Computed values

Q: What does PBEsol give for tetragonal Ir1 Si3 U1 (space group I4mm)?
A: The N(E) within ~0.4 eV of E_F is 1.371 states/eV per atom, the spin polarization near the Fermi level is 65.18 % and the largest atomic spin magnetic moment is 1.948 μB.

Task: estimate the r2SCAN+SOC result for Si_{Al} (next to 4 N) in monoclinic Al5 As1 N4 (space group Cm) (1 out of 15).
Answer: N(E) within ~0.4 eV of E_F 0.073 states/eV per atom

Task: estimate the r²SCAN result for triclinic Ca1 O8 V4 (space group P1).
Answer: N(E) within ~0.4 eV of E_F 0.286 states/eV per atom, spin polarization near the Fermi level 99.82 % and largest atomic spin magnetic moment 1.556 μB

Q: What does HISS give for neutral Hᵢ in hexagonal Ba1 Co2 Ga9 (space group P6/mmm) (24 atoms per supercell)?
A: The N(E) within ~0.4 eV of E_F is 0.110 states/eV per atom.

Q: What does HSE06 give for Hg_{Zn} (9-fold site) in triclinic Ca3 Pt1 Zn3 (space group P1̄) (1 out of 12)?
A: The N(E) within ~0.4 eV of E_F is 0.494 states/eV per atom.

Q: What does HISS give for a neutral Ni-on-Co antisite (next to 8 Co, 2 Cu and 2 Ni) in Co4NiCu (space group R3) (24-atom cell) (remark: doubtful: the cells may be in different spin or electronic states, so their differences needn't come from the stated change)?
A: The N(E) within ~0.4 eV of E_F is 0.213 states/eV per atom, the spin polarization near the Fermi level is -6.95 %, the total spin magnetic moment of the cell is 32.88 μB and the largest atomic spin magnetic moment is 2.227 μB.

Q: What does BEEF-vdW give for In_{Zn} in tetragonal Mn1 Ni3 Zn2 (space group P4/mmm) (1 out of 8)?
A: The N(E) within ~0.4 eV of E_F is 0.557 states/eV per atom, the spin polarization near the Fermi level is -15.03 %, the total spin magnetic moment of the cell is 17.88 μB and the largest atomic spin magnetic moment is 3.507 μB.

Q: What does mBEEF give for Br_{Te} (site 3 of 3) in monoclinic Au2 Ga1 Te3 (space group Cc) (1 out of 18)?
A: The N(E) within ~0.4 eV of E_F is 0.356 states/eV per atom.